Calculated properties

Q: What does DFT-r2SCAN give for N_O in low-density a-InGaZnO4 (5.24 g/cm³) (E_F = E_CBM, μ referenced to ½N2 and ½O2) (remark: a learned potential made the glass; not checked against measurements, and a related check on crystals missed)?
A: The standard deviation over sites of the formation energy (charge +1) is 0.36 eV and the standard deviation over sites of the formation energy (charge -1) is 0.31 eV.